DFT results

Rb2Mg(SeO4)2·6H2O [P21/c] by r²SCAN → ratio of bulk to shear moduli (K/G) 2.68, longitudinal elastic wave velocity (vl) 3.73 km s⁻¹, transverse wave speed cT 1.86 km s⁻¹, average sound velocity 2.09 km s⁻¹, T_Debye 275 K, κL,min 0.81 W m-1 K-1
AuRhSe2 [R-3m] by r²SCAN → ratio of bulk to shear moduli (K/G) 3.48, longitudinal elastic wave velocity (vl) 3.89 km s⁻¹, transverse wave speed cT 1.77 km s⁻¹, average sound velocity 2.00 km s⁻¹, T_Debye 213 K, κL,min 0.53 W m-1 K-1